HSE06 run on host In-O bond close to the interface of an amorphous HfO2 film on amorphous InGaZn4O7, 0.7 Å into the amorphous InGaZn4O7 from interface 2, total charge 0, reaction: among the atoms of In-O + HF, a step that breaks Ga-F, Zn-O, Zn-O, Zn-O, O-Hf, Hf-O, Hf-O and O-H and forms Zn-F, Zn-O, Zn-O, O-Hf, O-Hf, Hf-O, Hf-O and O-H (remark: one path at one site in one model; an end point may not be fully relaxed; may include a change elsewhere in the stack; not checked against measurements) finished: reaction energy (final less initial state) = 0.15 eV
HSE06 run on regular Si-Si bond near the Si4O5N2/Si(001) interface, 1.0 Å into the Si from interface 1, total charge 0, reaction: among the atoms of Si-Si + HCl, a step that breaks Si-Si and Cl-H and forms Si-H, Si-Cl and Si-H (remark: one path at one site in one model; not checked against measurements) finished: reaction energy (final less initial state) = 0.35 eV
HISS run on oxygen vacancy (V_O) close to the interface between amorphous SiO2 and amorphous InGaZnO4 (model 2), 1.8 Å into the amorphous SiO2 from interface 1, total charge 0, reaction: Si-Si + H2O → Si-OH + H-Si (remark: one path at one site in one model; the bonds that change differ from those named; may include a change elsewhere in the stack; not checked against measurements) finished: reaction energy (final less initial state) = -2.56 eV
HISS run on near-interface Ge dangling bond backed by three Ge, GeO2 on Ge(001), 1.5 Å into the Ge from interface 2, total charge +1, reaction: Ge-H → bare Ge + H in a nearby bond (remark: one path at one site in one model; the products have a lower arrangement; a carrier stays in the bands, so the reacting atoms have another charge; not checked against measurements) finished: reaction energy (final less initial state) = 1.46 eV